{"formula": "gaseous SbS2", "case": "name: antimony disulfide", "xc": "ωB97X-D3(BJ)", "Sb Hirshfeld charge [e]": 0.43, "Hirshfeld charge on each S atom [e]": -0.22, "Hirshfeld spin on Sb": 0.28, "integrated spin density on each S atom (Hirshfeld partitioning)": 0.36}